DFT results

r2SCAN meta-GGA predicts that ZrCuAu [P-6m2, hexagonal] has a field gradient Vzz (Au) of 25.5 ×10²¹ V/m², a field gradient's asymmetry (Au) of 0.00, a quadrupole coupling size (Au) of 338 MHz and a highest NQR line (Au) of 169 MHz.
r2SCAN meta-GGA gives Ir$_2$CuZn [C2/m, monoclinic] a field gradient Vzz (Ir) of 6.67 ×10²¹ V/m², a field gradient's asymmetry (Ir) of 0.05, a quadrupole coupling size (Ir) of 132 MHz and a highest NQR line (Ir) of 65.8 MHz.
r²SCAN+rVV10 gives HgCdRe$_2$O$_8$ [C2/m, monoclinic] a field gradient Vzz (Hg) of -2.27 ×10²¹ V/m², a field gradient's asymmetry (Hg) of 0.97, a quadrupole coupling size (Hg) of 21.2 MHz and a highest NQR line (Hg) of 12.2 MHz.
r²SCAN+rVV10 predicts that Hg$_2$In$_2$ZrCl$_6$ [C2/m, monoclinic] has a field gradient Vzz (Hg) of 2.16 ×10²¹ V/m², a field gradient's asymmetry (Hg) of 0.14, a quadrupole coupling size (Hg) of 20.2 MHz and a highest NQR line (Hg) of 10.2 MHz.
r2SCAN meta-GGA predicts that YbPtGe [Pnma, orthorhombic] has a field gradient Vzz (Pt) of 20.0 ×10²¹ V/m² and a field gradient's asymmetry (Pt) of 0.18.
r2SCAN meta-GGA gives RbAuH$_4$ [C2/c, monoclinic] a field gradient Vzz (Au) of 96.5 ×10²¹ V/m² and a field gradient's asymmetry (Au) of 0.01.
r2SCAN meta-GGA gives Sr$_6$PtAu$_2$ [Pnnm, orthorhombic] a field gradient Vzz (Pt) of -2.86 ×10²¹ V/m², a field gradient's asymmetry (Pt) of 0.29, a field gradient Vzz (Au) of 4.59 ×10²¹ V/m², a field gradient's asymmetry (Au) of 0.47, a quadrupole coupling size (Au) of 60.7 MHz and a highest NQR line (Au) of 31.5 MHz.
r2SCAN meta-GGA gives PtCu$_2$Zn$_3$ [P-3m1, trigonal] a field gradient Vzz (Pt) of -2.59 ×10²¹ V/m² and a field gradient's asymmetry (Pt) of 0.00.
r²SCAN+rVV10 predicts that Au(HF2)F4 [C2] has a field gradient Vzz (Au) of -22.2 ×10²¹ V/m², a field gradient's asymmetry (Au) of 0.16, a quadrupole coupling size (Au) of 294 MHz and a highest NQR line (Au) of 148 MHz.
r²SCAN+rVV10 predicts that Cs$_2$HgSiTe$_4$ [I-42m, tetragonal] has a field gradient Vzz (Hg) of -10.1 ×10²¹ V/m² and a field gradient's asymmetry (Hg) of 0.00.
r2SCAN meta-GGA gives Ba$_6$NiPd [P-31c, trigonal] a field gradient Vzz (Ba) of -7.27 ×10²¹ V/m², a field gradient's asymmetry (Ba) of 0.32, a quadrupole coupling size (Ba) of 41.5 MHz, a highest NQR line (Ba) of 21.1 MHz, a field gradient Vzz (Ni) of -0.67 ×10²¹ V/m² and a field gradient's asymmetry (Ni) of 0.00.
r2SCAN meta-GGA predicts that Fe$_3$Ni$_6$Ir [P2$_1$/m, monoclinic] has a field gradient Vzz (Ir) of -5.00 ×10²¹ V/m², a field gradient's asymmetry (Ir) of 0.52, a quadrupole coupling size (Ir) of 98.6 MHz and a highest NQR line (Ir) of 51.5 MHz.